crystal & symmetry & theory & remark & result \\
\hline
Ag2TiSe3 & Imm2 & PBEsol & - & hole effective mass (harmonic mean over directions) 0.622 m0; Voigt–Reuss–Hill shear modulus 8.38 GPa; VRH-averaged elastic modulus E 24.00 GPa; Poisson's ratio (Voigt–Reuss–Hill average) 0.432; polycrystalline longitudinal elastic wave velocity v$_l$ 3.548 km/s \\
MnVK$_2$F$_6$ & No. 225 & PBEsol+U & doubtful & hole effective mass (harmonic mean over directions) 9.214 m0 \\
Mo$_2$SSe$_2$Te & No. 160 & MS0 & - & hole effective mass (harmonic mean over directions) 0.984 m0 \\
Zn$_3$HgSeTe$_3$ & No. 38 & r²SCAN+D4+SOC & - & hole effective mass (harmonic mean over directions) 0.130 m0 \\
Pb$_3$ZnS$_4$ & No. 12 & r2SCAN & doubtful: it relaxed to a cell whose proportions differ from the given one's by over 8% & hole effective mass (harmonic mean over directions) 0.298 m0; Voigt–Reuss–Hill shear modulus 17.12 GPa; VRH-averaged elastic modulus E 42.49 GPa; Poisson's ratio (Voigt–Reuss–Hill average) 0.241; polycrystalline longitudinal elastic wave velocity v$_l$ 2.764 km/s \\
BaKSb & No. 194 & r2SCAN & - & hole effective mass (harmonic mean over directions) 0.199 m0; Voigt–Reuss–Hill shear modulus 13.24 GPa; VRH-averaged elastic modulus E 33.33 GPa; elastic constant C$_{11}$ 48.92 GPa; elastic constant C$_{12}$ 29.21 GPa \\
SnAlNaTe$_3$Se & No. 1 & LDA & - & hole effective mass (harmonic mean over directions) 0.895 m0; enthalpy of mixing ΔH$_{mix}$ from the I$\bar{4}$ end members NaAlSnSe$_4$ and NaAlSnTe$_4$ 1.897 meV/atom \\
ZnNaKTe$_2$ & No. 119 & r2SCAN & - & hole effective mass (harmonic mean over directions) 0.639 m0 \\
Al$_3$PBi$_2$ & No. 156 & TASK & - & hole effective mass (harmonic mean over directions) 0.194 m0 \\
AgAsN2 & I-42d & r2SCAN & doubtful & hole effective mass (harmonic mean over directions) 1.379 m0 \\
Ba3SnTe4 & Pm-3m & MS-PBEl & - & hole effective mass (harmonic mean over directions) 0.123 m0 \\
HgZn4STe4 & I-4 & LDA+U & - & hole effective mass (harmonic mean over directions) 0.216 m0 \\
AlNaFr$_2$F$_6$ & No. 225 & r²SCAN+D4+SOC & doubtful & hole effective mass (harmonic mean over directions) 1.960 m0 \\
InAg$_4$Y$_3$Se$_8$ & No. 12 & r2SCAN & - & hole effective mass (harmonic mean over directions) 0.467 m0 \\
K$_3$FrCl$_4$ & No. 65 & r²SCAN+SOC & doubtful & hole effective mass (harmonic mean over directions) 1.734 m0 \\
ZnBeTe$_2$ & No. 31 & PBEsol & - & hole effective mass (harmonic mean over directions) 0.283 m0; Voigt–Reuss–Hill shear modulus 30.89 GPa; VRH-averaged elastic modulus E 78.02 GPa; energy per atom referenced to the P$\bar{4}$m2 structure -4.64 meV/atom; Poisson's ratio (Voigt–Reuss–Hill average) 0.263 \\
AlCrSe$_3$ & No. 36 & r²SCAN+rVV10 & - & hole effective mass (harmonic mean over directions) 0.716 m0; max. atomic spin moment m$_s$ 3.053 Bohr magnetons \\
Pb$_2$Sn$_2$STe$_2$Se & No. 6 & r²SCAN+rVV10 & - & hole effective mass (harmonic mean over directions) 0.673 m0 \\
Rb2NbSeI2Br3 & Fmm2 & PBEsol & doubtful & hole effective mass (harmonic mean over directions) 1.081 m0 \\
Ba2Hf3S8 & C2/m & PBEsol & doubtful & hole effective mass (harmonic mean over directions) 1.435 m0 \\
HfZrPtSe6 & Cm & r²SCAN+rVV10 & - & hole effective mass (harmonic mean over directions) 0.487 m0 \\
ZrTl$_3$Y$_3$Te$_8$ & No. 166 & r2SCAN & - & hole effective mass (harmonic mean over directions) 0.253 m0 \\
AuCaRbS$_2$ & No. 67 & r2SCAN & - & hole effective mass (harmonic mean over directions) 1.334 m0 \\
LaGeNO$_2$ & No. 74 & r2SCAN & doubtful & hole effective mass (harmonic mean over directions) 0.895 m0 \\